Computed values

compound & system & method & remark & result \\
\hline
near-interface Ga_Si in a-SiO2/a-InGaZnO4 (model 2) & z = 5.7 Å into a-SiO2 (z = 0 at interface 1), bonding neighbors: 4 O & HSE06 & one site in one model & net spin moment, q = 0 1 Bohr magnetons; shortest interatomic distance from the Ga atom to a bonded neighbour, O, charge state 0 1.786 Å; IAO partial charge on Ga (charge state 0) 1.26 e; Hirshfeld spin on the main spin-bearing atom, O, q = 0 0.72 Bohr magnetons \\
silicon vacancy close to the Si(111)/SiO2 interface & Δz = 4.9 Å into Si from interface 1, site with coordination 4 (all Si) & HSE06 & one site in one model & net spin moment, q = +1 1 Bohr magnetons; closest Si–Si distance across the vacancy at charge +1 2.81 Å; Hirshfeld spin on the main spin-bearing atom, Si, q = +1 0.40 Bohr magnetons \\
V_O near the a-La2O3/a-SiO2 interface & z = 4.6 Å into a-SiO2 (z = 0 at interface 2), bonding neighbors: 2 Si & HSE06 & one site in one model & net spin moment, q = -1 1 Bohr magnetons; closest Si–Si distance across the vacancy at charge -1 2.50 Å; Hirshfeld spin on the main spin-bearing atom, Si, q = -1 0.43 Bohr magnetons \\
Si on C's site near the interface of SiO2 on 4H-SiC(11-20) & 0.5 Å into the 4H-SiC from interface 1, at a site bonded to 4 Si & HSE06 & one site in one model; involves a charge that breaks a bond of the interface's own & net spin moment, q = +1 1 Bohr magnetons; shortest interatomic distance from the Si atom to a bonded neighbour, O, charge state +1 1.630 Å; IAO partial charge on Si (charge state +1) 0.81 e; Hirshfeld spin on the main spin-bearing atom, Si, q = +1 0.30 Bohr magnetons \\
an O vacancy with added 2 H near the interface of Al2SiO5 on GaN(0001) & 0.8 Å into the amorphous Al2SiO5 from interface 1, the Ga face, (0001), of GaN against Al2SiO5 & HSE06 & one site in one model; the passivant doesn't stay bonded at the defect; its depth differs with its charge & net spin moment, q = +4 0.00 Bohr magnetons \\
Si_Al near the a-Al2O3/a-SiO2 interface & z = 1.0 Å into a-Al2O3 (z = 0 at interface 2), bonding neighbors: 4 O & HSE06 & one site in one model & net spin moment, q = -1 0.00 Bohr magnetons; shortest interatomic distance from the Si atom to a bonded neighbour, O, charge state -1 1.725 Å; IAO partial charge on Si (charge state -1) 1.22 e \\
W on Ga's site with added F near the interface of amorphous HfO2 on amorphous InGaZnO4 & 6.1 Å into the amorphous InGaZnO4 from interface 1 & HSE06 & one site in one model & net spin moment, q = +2 0.00 Bohr magnetons \\
oxygen vacancy (V_O) close to the interface of arsenic-terminated In0.5Ga0.5As(001) with Al2O3 & 2.1 Å into the amorphous Al2O3 from interface 2, the lower As-terminated (001) face of In0.5Ga0.5As against Al2O3, at a site bonded to 3 Al & HSE06 & one site in one model & net spin moment, q = 0 0.00 Bohr magnetons; closest Al–Al distance across the vacancy at charge 0 2.65 Å \\
V_O near the a-ZrO2/a-SiO2 interface & at a depth of 0.6 Å in amorphous ZrO2 from interface 2, with 1 Si and 2 Zr nearest neighbors & HSE06 & one site in one model & net spin moment, q = -1 1 Bohr magnetons; shortest distance between neighbouring atoms across the vacancy, Si-Zr, charge state -1 3.10 Å; Hirshfeld spin on the main spin-bearing atom, Zr, q = -1 0.42 Bohr magnetons \\
Ge DB backed by three Ge atoms near the Ge(110)/GeO2 interface & at a depth of 0.7 Å in the Ge from interface 2 & HSE06 & one site in one model & net spin moment, q = +1 0.00 Bohr magnetons; closest-neighbor bond length of the Ge atom, to another Ge, charge state +1 2.418 Å; IAO partial charge on Ge (charge state +1) 0.18 e \\
Ga on As's site near the interface of Al2O3 on As-terminated GaAs(001) & 1.5 Å into the GaAs from interface 2, the lower As-terminated (001) face of GaAs against Al2O3, at a site bonded to 1 Al + 1 As + 2 Ga & HSE06 & one site in one model & net spin moment, q = +1 1 Bohr magnetons; shortest interatomic distance from the Ga atom to a bonded neighbour, As, charge state +1 2.515 Å; IAO partial charge on Ga (charge state +1) 0.14 e; Hirshfeld spin on the main spin-bearing atom, Ga, q = +1 0.22 Bohr magnetons \\
oxygen interstitial (O_i) in the vicinity of the monolayer WSe2/a-HfO2 interface & 0.1 Å into the monolayer WSe2 from interface 1, bonded to 1 Hf + 1 Se at charge 0, bonded to 3 Hf at charge -2 & HSE06+D3(BJ) & one site in one model; the defect moves or rebonds away from this site; its depth differs with its charge & net spin moment, q = -2 0.00 Bohr magnetons; shortest interatomic distance from the O atom to a bonded neighbour, Hf, charge state -2 2.098 Å; IAO partial charge on O (charge state -2) -0.83 e \\
interstitial H near the interface of amorphous Y2O3 on amorphous SiO2 & 1.3 Å into the amorphous SiO2 from interface 1, bonded to 1 O at charge +1, bonded to 1 Si at charge -1 & HSE06 & one site in one model & net spin moment, q = +1 0.00 Bohr magnetons; shortest interatomic distance from the H atom to a bonded neighbour, O, charge state +1 0.975 Å; IAO partial charge on H (charge state +1) 0.40 e \\
an O vacancy near the interface of orthorhombic HfO2(100) on amorphous SiO2 & 2.1 Å into the amorphous SiO2 from interface 2, at a site bonded to 2 Si & HSE06 & one site in one model & net spin moment, q = +2 0.00 Bohr magnetons; closest Si–Si distance across the vacancy at charge +2 3.91 Å \\
chlorine-for-selenium substitution paired with a neighbouring selenium vacancy within the same selenium sublayer of free-standing 1L 2H-MoSe2 & - & HSE06 & may be a broken-symmetry spin state; such sites, shapes and spins missed their lab check & spin magnetic moment per supercell, charge state 0 1 Bohr magnetons \\
single He atom on a freestanding 1H-MoTe2 monolayer with one Te vacancy in the top surface & at the saddle point for passage through the sheet & RPBE-D3(0) on r2SCAN+rVV10 geometries & - & net spin moment 0.00 Bohr magnetons; max. antiparallel local moment (PAW sphere, absolute value) 0.68 Bohr magnetons; μ_max (PAW sphere) 0.69 Bohr magnetons \\